We ran PBEsol on Zn₅Mg₂S₇ (space group R3m, rhombohedral) and found that its C33 is 132.8 GPa, its C44 is 20.83 GPa, its Hill-averaged Poisson ratio is 0.331, its polycrystalline longitudinal sound velocity is 5.519 km/s, its speed of sound (shear waves, polycrystal) is 2.774 km/s and its θD from elastic constants is 340.5 K.
When Ni₆Ti₂B (space group Fm-3m, cubic) is calculated with PET-OMat-S (machine-learned potential) (remark: without LO-TO splitting), the highest-frequency Γ mode without LO–TO splitting is 629 cm⁻¹.
We ran r²SCAN+rVV10 on MnGeBr₄ (space group C2/m, monoclinic) (at the lattice parameters of MnGeCl₄) and found that its modulus of rigidity (Hill average) is 20.38 GPa, its Young's modulus E in the Hill approximation is 54.34 GPa, its highest spin moment of any atom is 4.540 Bohr magnetons and its Hill-averaged Poisson ratio is 0.333.
We ran HSE06 on RhC₆N₆H₃ (space group P-31m, trigonal) (biaxially strained by +2.4% in the (0001) plane) (remark: doubtful: the result may have an error that comes from the set-up or the analysis) and found that its electron band mass is 2.32 m_0.
When ZnMgO₂ (space group P3m1, trigonal) (-3% uniaxial strain parallel to [11-20]) is calculated with PET-OMAD-S (machine-learned potential), the atomic volume is 12 A^3/atom.
When Cu₂AgRu₃ (space group P3m1, trigonal) is calculated with MACE-MPA-0 (machine-learned potential) (remark: without LO-TO splitting), the highest-frequency Γ mode without LO–TO splitting is 234 cm⁻¹.
We ran SevenNet-0 (machine-learned potential) on PbSnV₆ (space group Pm-3, cubic) and found that its formation energy from the elements is 0.1 eV/atom.
When CsSbTe2 (space group R3m) (+2.4% shear strain between [0001] and [11-20]) is calculated with rVV10, the calculated Eg is 0.6 eV.
We ran MACE-MPA-0 (machine-learned potential) on GaCoCrRu (space group F-43m, cubic) and found that its modulus of rigidity (Hill average) is 78.64 GPa, its Young's modulus E in the Hill approximation is 206.1 GPa, its C11 is 239.9 GPa, its C12 is 151.8 GPa, its C44 is 115.9 GPa and its Hill-averaged Poisson ratio is 0.310.
When carbon disulfide (space group P4₂/mnm, tetragonal) is calculated with vdW-DF-cx (remark: doubtful), the hole effective mass mh* harmonically averaged over directions is 1.212 m_0.
We ran PET-OMat-S (machine-learned potential) on Ge5Si3C6 (space group Cm) and found that its lowest zone-center optical phonon frequency (negative if imaginary) is 95.87 cm⁻¹.
We ran OFR2 on Cu3Au-type Cu₃Pd (+1.5% uniaxial strain parallel to [110]) and found that its energy difference ΔE with respect to the unstrained lattice is 1.415 meV/atom and its uniaxial stress (+ tensile, − compressive) is 2.162 GPa.
We ran PET-OMAD-S+D3(BJ) (machine-learned potential) on WMg₄Te₃O₁₆ (space group C2, monoclinic) (biaxially strained by -3% in the (001) plane) and found that its atomic volume is 11 A^3/atom.
We ran HSEsol on Al₅Ti₄Ir (space group P4/mmm, tetragonal) and found that its N(E) within ~0.2 eV of EF is 0.543 states/eV per atom.
When Mn2Sn (space group P-62m) (spins ferromagnetic) is calculated with MGGAC, the N(E) within ~0.2 eV of EF is 0.602 states/eV per atom, the spin polarization ratio near the Fermi energy is -31.85 % and the highest spin moment of any atom is 3.667 Bohr magnetons.
We ran r2SCAN on RuVTi₂N₄ (space group P-6m2, hexagonal) and found that its calculated Eg is 0.0 eV.
When ZnPtY₂ (space group P4/mmm, tetragonal) (at the lattice parameters of Y₂NiZn) is calculated with SevenNet-l3i5 (machine-learned potential), the K0 is 101 GPa.
When post-perovskite gallium oxide (at the lattice parameters of Mn₂O₃) is calculated with r2SCAN, the average nearest-neighbor distance is 1.982 Å and the first-shell ⟨d⟩ at the Ga site is 2.120 Å.
We ran HSE06 on Ge₃Si₃N₈ (space group R3, rhombohedral) (-1.5% uniaxial strain parallel to [0001]) and found that its atomic volume is 10 A^3/atom.
We ran r2SCAN on mercury chromite (space group I4₁/amd, tetragonal) and found that its calculated lowest direct band-gap energy E_dir is 1.499 eV.
When Al₂AgCuTe₄ (space group Ama2, orthorhombic) is calculated with vdW-DF3-opt1 (remark: doubtful: it includes the strain energy of another functional's geometry), the energy per atom referenced to the I-4 atomic arrangement is 59.11 meV/atom.
We ran HSE06 on PbRb₂Cl₄ (space group C2/m, monoclinic) (remark: doubtful: it relaxed to a cell whose proportions differ from the given one's by over 8%) and found that its formation energy from the elements is -1.7 eV/atom.
When TlGaF₆ (space group R-3, rhombohedral) is calculated with PET-MAD-S 1.6 (machine-learned potential), the formation energy from the elements is -2.5 eV/atom.
When InGaAl4Se6 (space group Cm) (+3.38% shear strain between [010] and [001]) is calculated with SCAN+rVV10 (remark: doubtful), the electron band mass is 0.54 m_0.
When Ba2Ag6In (space group P-3m1) is calculated with HSE06, the formation energy from the elements is -0.2 eV/atom.
We ran HSE06 on Mn₂B₃ (space group Cmcm, orthorhombic) (spin-polarized, FM) and found that its net magnetization is 1.0 Bohr magnetons per atom.
When PbHgCu₂S₃Se (space group P1, triclinic) (P1 ordered phase, 50% dissimilar pairs) is calculated with HSE06, the calculated Eg is 0.0 eV.
When ZnPt₂Co (space group P4mm, tetragonal) is calculated with MACE-MPA-0 (machine-learned potential), the formation energy from the elements is -0.2 eV/atom.
When Cs₂TeCl₄Br₂ (space group I4/mmm, tetragonal) is calculated with optB88-vdW (remark: without LO-TO splitting), the highest-frequency Γ mode without LO–TO splitting is 248 cm⁻¹.
When Cu₄Rh₅ (space group I4/mmm, tetragonal) is calculated with MACE-MPA-0 (machine-learned potential), the C44 is 105.7 GPa, the Hill-averaged Poisson ratio is 0.335, the polycrystalline longitudinal sound velocity is 5.054 km/s, the speed of sound (shear waves, polycrystal) is 2.517 km/s and the θD from elastic constants is 354.6 K.
We ran r2SCAN on Al₂ZnB₆ (space group P6/mmm, hexagonal) (at the lattice parameters of MgAl₂B₆) and found that its N(E) within ~0.2 eV of EF is 0.092 states/eV per atom.
When SrPbAsBr (space group R3m, rhombohedral) is calculated with PBEsol, the calculated Eg is 1.3 eV.